Computed values

B3LYP-D4/C-PCM run on intermediate in the aqueous cleavage of the Y-O bond of Y(OH)2(H2O)-OSi(OH)3 (a cluster model of a silicate of Y) by F⁻, 3 further explicit waters, etchant at 1 mol/L, a path on which the metal first binds the new group; at this point: with the bond whole and a new group other than water on the metal finished: yttrium–oxygen separation along the bond to the leaving group = 2.298 Å, new Y–F bond length = 2.140 Å, angle subtended at the central atom by the added group and the leaving group = 177 deg